We ran PBEsol+SOC on Hg2CuTi-type Mn2CuSi (remark: doubtful) and found that its average DOS within approximately ±0.2 eV of the Fermi level is 0.656 states/eV per atom, its maximum atom-resolved spin moment is 2.387 μB and its maximum absolute site-resolved orbital moment m_orb is 0.011 μB.